Computed values

P63/mmc SrCuAs(10-10) on I4/mmm Rb2HgO2(001) was studied in r2SCAN+rVV10, where its work of separation (WoS) equals 0.683 J/m², its minimum distance across the interface d_min equals 1.96 Å and its interfacial dipole energy equals 2.41 eV.
Within r2SCAN+rVV10, tetragonal Zr3GeO8(001) on trigonal Ge2Sb2Te5(0001) is found to have a work of separation (WoS) of 0.338 J/m² and a minimum distance across the interface d_min of 3.23 Å.
Within r2SCAN+rVV10, β-TeO3(0001) on hexagonal WSe2(0001) is found to have a work of separation (WoS) of 0.638 J/m², a minimum distance across the interface d_min of 1.68 Å and an interfacial dipole energy of 3.05 eV.
Within r2SCAN+rVV10, cubic K2Se(111) on trigonal TiS2(0001) is found to have a work of separation (WoS) of 0.416 J/m², a minimum distance across the interface d_min of 3.04 Å and an interfacial dipole energy of -2.91 eV.